[HSE06+D3(BJ)] In2Ga2S3Se in R3m: theoretical smallest direct gap = 1.689 eV, hole eff. mass (directional harmonic avg.) = 0.377 m_0, G_H = 21.34 GPa, E_Hill = 53.76 GPa, C11 = 94.68 GPa, C12 = 30.72 GPa